Relaxed structures from a DFT study of the reaction HCOOH* → HCO* + OH* on Mo(110) precovered with 10.7 O per nm²

They can include metastable forms and reference structures, such as a clean host or a free molecule. Learned potentials proposed many of the starting structures, and made any amorphous part.

A slab (Mo64O12), relaxed in rev-vdW-DF2 with the first 32 atoms held:
76
Lattice="10.9074 0 0 -3.6358 10.2836 0 0 0 22.5" pbc="T T F"
Mo 0 0 6
Mo 2.727 0 6
Mo 5.454 0 6
Mo 8.181 0 6
Mo -0.909 2.571 6
Mo 1.818 2.571 6
Mo 4.545 2.571 6
Mo 7.272 2.571 6
Mo -1.818 5.142 6
Mo 0.909 5.142 6
Mo 3.636 5.142 6
Mo 6.363 5.142 6
Mo -2.727 7.713 6
Mo 0 7.713 6
Mo 2.727 7.713 6
Mo 5.454 7.713 6
Mo 0.909 1.285 8.226
Mo 3.636 1.285 8.226
Mo 6.363 1.285 8.226
Mo 9.089 1.285 8.226
Mo 0 3.856 8.226
Mo 2.727 3.856 8.226
Mo 5.454 3.856 8.226
Mo 8.181 3.856 8.226
Mo -0.909 6.427 8.226
Mo 1.818 6.427 8.226
Mo 4.545 6.427 8.226
Mo 7.272 6.427 8.226
Mo -1.818 8.998 8.226
Mo 0.909 8.998 8.226
Mo 3.636 8.998 8.226
Mo 6.363 8.998 8.226
Mo 4.568 2.552 10.411
Mo 3.674 5.117 10.446
Mo -0.883 2.551 10.476
Mo 1.855 2.559 10.489
Mo 7.289 2.55 10.469
Mo -1.8 5.127 10.483
Mo 0.954 5.119 10.481
Mo 6.378 5.117 10.464
Mo -2.712 7.704 10.483
Mo 0.029 7.701 10.489
Mo 2.756 7.697 10.464
Mo 5.465 7.701 10.49
Mo -3.628 10.276 10.489
Mo -0.887 10.28 10.473
Mo 1.847 10.28 10.457
Mo 4.572 10.265 10.46
Mo 6.352 1.303 12.583
Mo 2.877 3.732 12.646
Mo 0.946 8.884 12.65
Mo 3.718 1.129 12.665
Mo 0.964 1.163 12.732
Mo 0.113 3.767 12.732
Mo 5.509 3.851 12.668
Mo 8.315 3.883 12.656
Mo -0.782 6.332 12.727
Mo 1.998 6.286 12.723
Mo 4.654 6.416 12.659
Mo 7.381 6.422 12.725
Mo -1.767 8.894 12.737
Mo 3.626 8.996 12.741
Mo 6.421 8.975 12.739
Mo 9.094 1.3 12.754
O 1.54 2.847 13.844
O 2.373 0.267 13.889
O 10.426 0.346 13.919
O 7.592 0.412 13.862
O 9.546 2.931 13.903
O 0.582 5.395 13.889
O 5.932 5.404 13.861
O 8.682 5.47 13.9
O -0.406 7.982 13.885
O 2.256 7.954 13.861
O 4.961 8.021 13.873
O 7.734 8.04 13.943
